According to hybrid DFT (HSE06), CaZrSiO5 [P-1, #2] has a calculated bandgap of 6.23 eV.

According to DFT (r2SCAN), UWC2 [Pnma, #62] has an atomic volume of 12.7 Å3/atom.